DFT results

With r2SCAN+rVV10, we obtain for Tl3La2ScS6 (C2/m) a mean electron mass of 0.96 electron masses.

Calculations on GaAtBr (P1) with r2SCAN+rVV10 yield a mean electron mass of 0.35 electron masses.

Calculations on LiMnP3O9 (P2_12_12_1) with r2SCAN+U yield a mean electron mass of 0.53 electron masses.

With r2SCAN+rVV10, we obtain for C8H9NO6 (P-1) a mean electron mass of 3.20 electron masses.

With r2SCAN+U, we obtain for NaMoSi2O6 (C2/c) a mean electron mass of 3.00 electron masses.

Calculations on NaLi2Ba3H9 (P-3m1) with r²SCAN yield a mean electron mass of 0.43 electron masses.

With r²SCAN, we obtain for LiGeVO5 (P2_1/m) a mean electron mass of 4.90 electron masses.

Calculations on BaSrMnSe3 (Cmcm) with r2SCAN+rVV10 yield a mean electron mass of 0.59 electron masses.

Calculations on Ca3SnCl8 (R-3m) with r2SCAN+rVV10 yield a mean electron mass of 1.60 electron masses.

Calculations on ordered Rb0.2K0.8Br (Immm) with r2SCAN+rVV10 yield a mean electron mass of 0.39 electron masses.

With r2SCAN+rVV10, we obtain for CsCdAlCl6 (P312) a mean electron mass of 0.57 electron masses.

With r2SCAN+rVV10, we obtain for K3Cu3Nb2Se8 (C2/c) a mean electron mass of 4.20 electron masses.

Calculations on TlAgFe2Br8 (C2/m) with r2SCAN+U+rVV10 yield a mean electron mass of 20.00 electron masses.

With r²SCAN, we obtain for LaGaO3 (P4/mbm) a mean electron mass of 0.63 electron masses.

With r2SCAN+rVV10, we obtain for Rb3Bi3NpS8 (R-3m) a mean electron mass of 13.00 electron masses.

Calculations on ordered GaAs0.25P0.75 (P-43m) with r²SCAN yield a mean electron mass of 0.39 electron masses.

Calculations on Be4(P2S6)3 (C2/m) with r2SCAN+rVV10 yield a mean electron mass of 1.40 electron masses.

With r²SCAN, we obtain for Sr2VN3 (Cmce) a mean electron mass of 0.79 electron masses.

With r²SCAN, we obtain for LiBa4Bi3O12 (Im-3m) a mean electron mass of 0.34 electron masses.

With r2SCAN+rVV10, we obtain for Ca2SeI2 (R-3m) a mean electron mass of 0.78 electron masses.

Calculations on Pr4SmN5 (I4) with r²SCAN yield a mean electron mass of 0.12 electron masses.

Calculations on NaInO2 (R-3m) with r²SCAN yield a mean electron mass of 0.31 electron masses.

With r²SCAN, we obtain for alpha-Mg2V2O7 a mean electron mass of 35.00 electron masses.

Calculations on KBaHgBi (F-43m) with r2SCAN+rVV10 yield a mean electron mass of 0.20 electron masses.

Calculations on Rb2ReO4 (C2/m) with r²SCAN yield a mean electron mass of 6.10 electron masses.

Calculations on BaIrO5 (P-1) with r²SCAN yield a mean electron mass of 3.30 electron masses.

With r2SCAN+rVV10, we obtain for PbIn2ThTe4 (P2/m) a mean electron mass of 0.98 electron masses.

With r2SCAN+rVV10, we obtain for C8H7IO (Cc) a mean electron mass of 15.00 electron masses.

With r²SCAN, we obtain for CsHgCdF6 (C2/m) a mean electron mass of 21.00 electron masses.

With r²SCAN, we obtain for Cs2ThW3O12 (R-3m) a mean electron mass of 1.20 electron masses.

With r²SCAN, we obtain for Tl2CuCl3F (Cmmm) a mean electron mass of 8.20 electron masses.

With r2SCAN+rVV10, we obtain for KLiSnCl6 (P-31c) a mean electron mass of 1.90 electron masses.